Simulation summary

We ran DFT-r2SCAN on ordered Ta0.5Nb0.5Mo4 (P-1) and found that its mean bond length at the Nb site for 8-fold coordination is 2.771 Å.
We ran DFT-r2SCAN on Ta5NbCd3Ag intermetallic (Amm2) and found that its mean bond length at the Nb site for 8-fold coordination is 2.789 Å.